LDA gives the cesium rubidium palladium hydride CsRbPdH2 [Cmcm, no. 63] an energy relative to the composition-weighted average of Cs2PdH2 and Rb2PdH2 in their I4/mmm forms of 5.618 meV per atom.